{"formula": "K2CuAgHf2Se6", "sg": "#38", "case": "with the lattice vectors of K2CuAgHf2S6", "xc": "DFT-HSE06", "photon energy at which the absorption coefficient reaches 10 μm⁻¹ [eV]": 2.440, "optical reflectance for 589 nm light [%]": 27.89, "index of refraction at 589 nm": 3.221, "imaginary part of the refractive index at 589 nm": 0.224, "index of refraction at 193 nm": 2.477, "imaginary part of the refractive index at 193 nm": 1.588}
{"formula": "BeHg3S4", "sg": "#215", "xc": "DSH", "photon energy at which the absorption coefficient reaches 10 μm⁻¹ [eV]": 2.719, "optical reflectance for 589 nm light [%]": 24.34, "index of refraction at 589 nm": 2.917, "imaginary part of the refractive index at 589 nm": 0.282, "index of refraction at 193 nm": 2.725, "imaginary part of the refractive index at 193 nm": 1.215}
{"formula": "Nb2SiC", "sg": "#194", "xc": "rVV10", "theoretical energy band gap [eV]": 0.00}
{"formula": "In5GaP3As3", "sg": "#8", "xc": "MACE-MPA-0 (machine-learned potential)", "volume [Å3/atom]": 27.1}